[PET-OMat-S (machine-learned potential)] RbFeF4 [P4/mmm], +3% biaxial strain in the (001) plane: energy relative to the unstrained cell = 12.00 meV/atom, mean in-plane stress, positive in tension = 3.523 GPa
[rigid-ion Morse (force field)] GeO6Si2 [C222, #21], under uniaxial strain of +3% in the [010] direction: energy relative to the unstrained cell = 4.469 meV/atom, uniaxial stress, positive in tension = 3.293 GPa
[B3LYP] Al3As2Sb [I-4m2, #119], biaxial ε∥ = +1%, (001) plane: calculated band gap = 2.40 eV
[HSEsol] ScGaN2 [P3m1], at 5 GPa: calculated smallest direct gap = 3.627 eV
[PBEsol] C2SiTi [P3m1, #156]: lattice constant a = 3.187 Å, lattice constant c = 15.85 Å, density = 3.572 g/cm³, mean distance to the nearest neighbour = 1.937 Å, shortest distance from Ti to its first shell of neighbours = 1.982 Å, longest distance from Ti to its first shell of neighbours = 2.070 Å
[PBEsol] LiOsCa2O6 [Fm-3m]: density of states within about 0.2 eV of the Fermi level = 0.422 states/eV per atom
[TPSS] WMo2S6, sheet, +2.4% biaxial strain in its plane: hole mass (harmonic mean over directions) = 2.142 m_e
[PET-OMat-S (machine-learned potential)] Al4AsP3 [Amm2, #38], biaxial ε∥ = -2.4%, (001) plane (remark: without LO-TO splitting): highest zone-center phonon = 432 cm⁻¹
[CHGNet 0.3.0 (machine-learned potential)] Ge4HfSi4Ti2Zr [C222, #21], under uniaxial strain of -1.5% in the [010] direction: energy relative to the unstrained cell = 1.820 meV/atom, uniaxial stress, positive in tension = -2.282 GPa
[PBE] Ge3Sn [P-4m2, #115]: density = 5.195 g/cm³, mean distance to the nearest neighbour = 2.566 Å, lattice constant a = 4.231 Å, lattice constant c = 6.010 Å, mean distance from the Sn site to its 4 nearest neighbours = 2.656 Å
[PBE+D3(BJ)] gold oxide AuO2 [Cmcm, #63], under uniaxial strain of +1.6% in the [100] direction: volume = 13.9 Å³ per atom
[rev-vdW-DF2] Al2CPTl [P4mm, #99]: lowest optical phonon at the zone centre (negative if imaginary) = 67.17 cm⁻¹